| formula | symmetry | case | functional | result |
|---|---|---|---|---|
| monoclinic CuZnP₂O₇ | C2 | F-on-O substitution (site 1 of 4), 1 of 28 replaced | BEEF-vdW | net spin moment of the cell 3 μB |
| orthorhombic V₁₂AuSi₃ (vanadium gold silicide) | Pmmm | Ta-on-vanadium substitution (site 4 of 5), 1 of 24 replaced | DFT (r2SCAN) | lattice constant a 4.745 Å; lattice constant b 4.748 Å; lattice constant c 9.449 Å; mean distance from the doped site to its 14 nearest neighbours 2.786 Å; change in volume per atom 1.232 % |